Calculated properties

With CHGNet 0.3.0 (machine-learned potential), we obtain for LaBiAl2O6 (R32) (at 7.5 GPa) a volume per atom of 10.7 Å3/atom.
Calculations on trigonal HfSi3C4 (P3m1, No. 156) with LDA yield a formation energy per atom of -0.13 eV atom⁻¹.
Calculations on orthorhombic CuSrCdO3 (Imm2, No. 44) with SevenNet-l3i5 (machine-learned potential) yield a volume per atom of 13.8 Å3/atom.
Calculations on monoclinic ordered Ga0.2Al0.8Sb (Cm, No. 8) (+1.2% biaxial strain in the (100) plane) with PET-OMat-S (machine-learned potential) yield a volume per atom of 30.7 Å3/atom.
With LDA, we obtain for orthorhombic CoRu (Cmmm, No. 65) a total magnetic moment per atom of 0.88 μ_B/atom.
With GGA-PBEsol, we obtain for tetragonal GeScSbSe2Te2 (I-4m2, No. 119) (remark: doubtful) an electronic density of states near the Fermi level (within about 0.2 eV) of 0.152 states/eV per atom.
Calculations on InGaSe3 (Cm) with GGA-PBE (remark: doubtful: it includes the strain energy of another functional's geometry) yield a formation energy per atom of -0.43 eV atom⁻¹.
With GGA-PBEsol, we obtain for SiGe (P3m1) (-1% uniaxial strain along [0001]) a volume per atom of 21.3 Å3/atom.
With PET-MAD-S 1.6 (machine-learned potential), we obtain for trigonal Sn5PbC6 (P3m1, No. 156) a volume per atom of 16.5 Å3/atom.
With GGA-PBEsol, we obtain for monoclinic W2ZnMgO8 (P2, No. 3) (-1% uniaxial strain along [001]) a mh* (harmonic average over directions) of 2.401 m₀, an E(ε) − E(0) of 0.785 meV atom⁻¹ and an applied uniaxial stress (σ > 0 for tension) of -2.119 GPa.
Calculations on cubic Ti3Ge (Pm-3n, No. 223) with rev-vdW-DF2 yield a computed bandgap energy of 0.00 eV.
With MACE-MPA-0 (machine-learned potential), we obtain for orthorhombic TaCa2ScO6 (Pmm2, No. 25) a lowest Γ-point phonon frequency excluding acoustic modes (imaginary reported as negative) of 67.00 cm^-1.
Calculations on alpha-PbCsBr3 (+5.4% shear strain between [110] and [001]) with PET-OMAD-S (machine-learned potential) (remark: without LO-TO splitting) yield a highest phonon wavenumber at q = 0 (without LO–TO splitting) of 99 cm^-1.
With GGA-PBE, we obtain for monoclinic Hf2Li6Se7 (C2/c, No. 15) a formation energy per atom of -1.27 eV atom⁻¹.
Calculations on rock-salt AgCl (Fm-3m, No. 225) (-0.5% biaxial strain in the (001) plane) with PBEsol+D3(BJ) yield a mh* (harmonic average over directions) of 0.631 m₀, an E(ε) − E(0) of 0.357 meV atom⁻¹ and a half-trace of the in-plane stress tensor (compression negative) of -0.607 GPa.
Calculations on Fe8CuNi3 (P-3m1) with GGA-PBEsol yield a total magnetic moment per atom of 1.82 μ_B/atom.
Calculations on tetragonal TiZnCu2S4 (I-42m, No. 121) with PET-MAD-S 1.6 (machine-learned potential) yield a lowest Γ-point phonon frequency excluding acoustic modes (imaginary reported as negative) of 72.67 cm^-1.
Calculations on CeAuSn (P63mc) with r²SCAN yield a total magnetic moment per atom of 0.35 μ_B/atom.
With PBE+D3(BJ), we obtain for LaSbN2Br2 (Pmm2) a formation energy per atom of -0.65 eV atom⁻¹.
With PBE+U, we obtain for Gd2Mo4Si5 (Ibam) a total magnetic moment per atom of 1.29 μ_B/atom.
With GGA-PBE, we obtain for rhombohedral Hf2CSi (R-3m, No. 166) (at 4 GPa) an electronic density of states near the Fermi level (within about 0.2 eV) of 0.339 states/eV per atom.
Calculations on orthorhombic ordered Hf0.5Zr0.5O2 (Pmmn, No. 59) (-2% biaxial strain in the (001) plane) with revTPSS yield a mh* (harmonic average over directions) of 1.109 m₀.
With LDA, we obtain for tetragonal VWN2 (P4/mmm, No. 123) (at 2.5 GPa) a computed bandgap energy of 0.00 eV.
Calculations on CdFeOS (R3m) (-1.5% uniaxial strain along [0001]) with optB88-vdW (remark: doubtful: the average over energy may be far from the value at the Fermi level itself, and can even change the other way) yield an electronic density of states near the Fermi level (within about 0.2 eV) of 0.696 states/eV per atom.